formula, space group, case, theory, remark, me* [m0], lab value
SnSi4C5, R3m, +3% biaxial strain in the (0001) plane, LDA, -, 0.35, -
SrCaSn2O6, P4/mmm, -, r2SCAN, -, 0.24, -
triclinic ordered Hf0.25Zr0.75S2, P1, -, PBEsol, -, 0.58, -
tetragonal BaCu2O2, I4_1/amd, "(100) biaxial strain, ε = -3%", mBJ, -, 0.40, -
tetragonal Ba2ScTaO6, P4/mmm, -, r2SCAN, doubtful, 0.47, -
trigonal Rb3Sb2Cl9, P321, at the lattice parameters of Cs3Sb2Cl9, r2SCAN, -, 0.95, -
orthorhombic ordered Ba0.5Sr0.5Hf0.5Ti0.5O3, Pmmm, "ε_biax = +2% in the (100) plane, all other strains zero", r2SCAN, -, 0.76, -
cubic CdSO4, F-43m, under an applied pressure of 1.5 GPa, r2SCAN+rVV10, -, 0.56, -
rhombohedral GaP, R-3m, -, PBE, -, 0.26, "GaP (F-43m): electron mass = 0.25 m_e (n-type, cyclotron mass, B along [100], pulsed-field cyclotron resonance)"
trigonal ordered MoSe0.25Te1.75, P3m1, -, rev-vdW-DF2, doubtful, 0.83, -
trigonal SnZn3O4, P3m1, -, PBE, doubtful: the gap is so narrow that the bands may be inverted, 0.52, -
tetragonal ZrOS, P4/nmm, -0.75% biaxial strain in the (001) plane, PBE, -, 0.43, -